Simulation summary

Calculations on a sheet of ZnGeCl6 [C2] (1 layer) with PBEsol+D3 yield an EA of 4.85 eV.
With PBE, we obtain for Sr2Pd2In [P-1, triclinic] a D(E) averaged from about 0.4 eV below to about 0.4 eV above EF of 0.469 states/eV per atom.
Calculations on a Se substitutional on Cl (Se(Cl)) in CaCl2 [R-3m, rhombohedral] (1/32 substitution) with LDA (remark: doubtful: it includes the strain energy of another functional's geometry) yield a substitution energy of 3.72 eV.
Calculations on Ti2PdZn [P4/mmm, tetragonal] with PBEsol yield a lattice parameter along the a axis of 3.188 Å, a cell parameter along the c axis of 5.943 Å, a D_calc of 7.354 g/cm3, an average nearest-neighbor distance ⟨dNN⟩ of 2.695 Å and a shortest interatomic contact of 2.691 Å.